With r²SCAN + transition-state theory with a kT/h prefactor, we obtain for threefold-coordinated Si atom bonded to two Si and one O, close to the Al$_{2}$O$_{3}$/Si(001) interface (0.6 Å into the Si from interface 1, the upper (001) face of Si against Al2O3, total charge 0, reaction: among the atoms of Si-H + HCl, a step that breaks Si-H and O-H and forms Si-Cl, Al-O and H-H) (remark: one path at one site in one model; a more direct path may be much lower; the products have a lower arrangement; not checked against measurements) a log10(k$_{reverse}$ [s⁻¹]) at 125 °C, incl. ZPE of 5.0 and a log10(k$_{reverse}$ [s⁻¹]) at 400 °C, incl. ZPE of 8.5.
With RPBE + transition-state theory with a kT/h prefactor, we obtain for a Si dangling bond (backed by two O and one Si) near the interface of SiO2 on Si0.75Ge0.25(110) strained to Si (1.4 Å into the amorphous SiO2 from interface 1, total charge 0, reaction: Si-F + H2O → Si-OH + HF) (remark: one path at one site in one model; an end point may not be fully relaxed; more than one step, with one saddle converged; not checked against measurements) a log10(k$_{reverse}$ [s⁻¹]) at 125 °C, incl. ZPE of 2.0 and a log10(k$_{reverse}$ [s⁻¹]) at 400 °C, incl. ZPE of 6.7.
Calculations on an O vacancy near the interface of SiO2 on the polar faces of 4H-SiC (5.2 Å into the amorphous SiO2 from interface 1, the Si face, (0001), of 4H-SiC against SiO2, total charge 0, reaction: Si-Si + NH3 → Si-NH2 + H-Si) with HSE06 + transition-state theory with a kT/h prefactor (remark: one path at one site in one model; an end point may not be fully relaxed; not checked against measurements) yield a log10(k$_{reverse}$ [s⁻¹]) at 125 °C, incl. ZPE of -16.8 and a log10(k$_{reverse}$ [s⁻¹]) at 400 °C, incl. ZPE of -4.4.
Calculations on a Ga dangling bond (backed by two As and one O) near the interface of Al2O3 on cation-terminated In0.5Ga0.5As(001) (0.5 Å into the In0.5Ga0.5As from interface 2, the lower cation-terminated (001) face of In0.5Ga0.5As against Al2O3, total charge 0, reaction: Ga-H → bare Ga + H on a nearby anion) with HSE06 + transition-state theory with a kT/h prefactor (remark: one path at one site in one model; the products have a lower arrangement; not checked against measurements) yield a log10(k$_{reverse}$ [s⁻¹]) at 125 °C, incl. ZPE of 10.6 and a log10(k$_{reverse}$ [s⁻¹]) at 400 °C, incl. ZPE of 11.7.
Calculations on O-vacancy defect near the interface of an amorphous Al$_{2}$O$_{3}$ film on amorphous SiO$_{2}$ (6.1 Å into the amorphous SiO2 from interface 1, total charge 0, reaction: among the atoms of Si-Si + HF, a step that breaks F-H and forms Si-H and Si-F) with r²SCAN+rVV10 + transition-state theory with a kT/h prefactor (remark: one path at one site in one model; a more direct path may be much lower; may include a change elsewhere in the stack; not checked against measurements) yield a log10(k$_{reverse}$ [s⁻¹]) at 125 °C, incl. ZPE of -40.4 and a log10(k$_{reverse}$ [s⁻¹]) at 400 °C, incl. ZPE of -18.4.
With RPBE + transition-state theory with a kT/h prefactor, we obtain for a regular Si-O bond near the interface of HfO2/nitrided SiO2 on Si(001) (1.4 Å into the amorphous SiO2 from interface 2, the first interface of SiO2 with HfO2, total charge 0, reaction: Si-O + H2O → Si-OH + H-O) (remark: one path at one site in one model; not checked against measurements) a log10(k$_{reverse}$ [s⁻¹]) at 125 °C, incl. ZPE of 6.6 and a log10(k$_{reverse}$ [s⁻¹]) at 400 °C, incl. ZPE of 9.4.
Calculations on a non-defective O atom near the Si$_{4}$O$_{5}$N$_{2}$/Si(001) interface (0.2 Å into the Si from interface 1, total charge +1, reaction: H in a bond of the channel → H on the interface's O) with r²SCAN + transition-state theory with a kT/h prefactor (remark: one path at one site in one model; an end point may not be fully relaxed; more than one step, with one saddle converged; not checked against measurements) yield a log10(k$_{reverse}$ [s⁻¹]) at 125 °C, incl. ZPE of 1.8 and a log10(k$_{reverse}$ [s⁻¹]) at 400 °C, incl. ZPE of 6.6.
With r²SCAN + transition-state theory with a kT/h prefactor, we obtain for the •As(Ga2As) dangling bond near the Al2O3/GaAs(001) interface with As termination (1.2 Å into the GaAs from interface 1, the upper As-terminated (001) face of GaAs against Al2O3, total charge 0, reaction: As• + HF → As-F + H) (remark: one path at one site in one model; the released atom ends up bonded, not free; an end point may not be fully relaxed; more than one step, with one saddle converged; not checked against measurements) a log10(k$_{reverse}$ [s⁻¹]) at 125 °C, incl. ZPE of 1.5 and a log10(k$_{reverse}$ [s⁻¹]) at 400 °C, incl. ZPE of 6.4.